First-principles data

## α-cristobalite SiO₂(101) at a hydroxyl coverage of 4.9 nm⁻² (one OH per silanol Si), reaction O-W(NtBu)2(NMe2)* + H2 → O-WH(NtBu)2* + HNMe2 (co-reactant's ligand exchange; following O-H* + W(NtBu)2(NMe2)2 → O-W(NtBu)2(NMe2)* + HNMe2; the grafted W is bonded to one O of the surface), 1.63 nm² cell
HSE06-D3(BJ)//r2SCAN+rVV10 results
remark: r2SCAN+rVV10 missed its lab check on barriers
activation energy from the adsorbed state: 1.39 eV
energy of the activated complex with the isolated reactants taken as zero: 1.28 eV
transition-state energy relative to the adsorbed products: 1.67 eV